Calculated properties

Task: estimate the WC result for Ca3PbAg4Bi4 [Cm] (remark: doubtful: it includes the strain energy of another functional's geometry).
Answer: energy relative to the composition-weighted average of CaAgBi and PbAgBi in their P63mc forms 8.208 meV per atom

Q: What does GGA-PBEsol give for Bi2Ag2PbCa [Cm] (remark: doubtful: the cell and its end members may not have kept one structure)?
A: The energy relative to the composition-weighted average of CaAgBi and PbAgBi in their P63mc forms is 10.00 meV per atom.